Computed values

HSE06 predicts that the V_P–V_Ga pair in 3C-GaP (charge +1, spin 1/2, about Cs symmetry, nucleus: P with 3 Ga at 2.31 to 2.34 Å, 3.6 Å from the atom with the most spin, mean of 2 alike) (remark: the isotropic part lacks core polarization) has an A_iso(³¹P) of 130 MHz and a b(³¹P) (A∥ = a + 2b) of 18.3 MHz.
PBEsol on HSE06 geometries predicts that V_P in cubic InP (F-43m, #216) (charge 0, spin 1/2, about D2d symmetry, nucleus: P with 4 In at 2.56 to 2.65 Å, 2.65 Å from the atom with the most spin, mean of 4 alike) (remark: this charge is never the stable one; a mean over unlike nuclei or directions; the isotropic part lacks core polarization; in a test radical the isotropic part was over 25% off the all-electron value) has an A_iso(³¹P) of -2.32 MHz and a b(³¹P) (A∥ = a + 2b) of -0.99 MHz.
r2SCAN on HSE06 geometries predicts that P on Si's site next to P on Si's site in alpha-quartz SiO2 (P3221) (charge +1, spin 1/2, about C1 symmetry, nucleus: P with 4 O at 1.56 to 1.93 Å, part of the defect and with the most spin) (remark: this charge is never the stable one; the isotropic part lacks core polarization) has an A_iso(³¹P) of 3644 MHz and a b(³¹P) (A∥ = a + 2b) of 153 MHz.
r2SCAN on HSE06 geometries predicts that P_N in beta-Si3N4 (charge +1, spin 1/2, on the N site with 3 Si at a mean 1.73 Å, about C3h symmetry, nucleus: P with 3 Si at 2.12 to 2.13 Å, part of the defect and with the most spin) (remark: this charge is never the stable one; the isotropic part lacks core polarization) has an A_iso(³¹P) of 331 MHz and a b(³¹P) (A∥ = a + 2b) of 260 MHz.
PBEsol on HSE06 geometries gives the C_i–P_Si pair in 4H-SiC (4H polytype, charge +1, spin 1, on the hexagonal site of Si, about Cs symmetry, nucleus: P with 4 C at 1.70 to 1.82 Å, part of the defect, 2.61 Å from the atom with the most spin) (remark: the isotropic part lacks core polarization; in a test radical the isotropic part was over 25% off the all-electron value) an A_iso(³¹P) of 182 MHz and a b(³¹P) (A∥ = a + 2b) of 9.30 MHz.